[DFT (r2SCAN)] La3As2Te in P-3m1: bulk elastic modulus = 65 GPa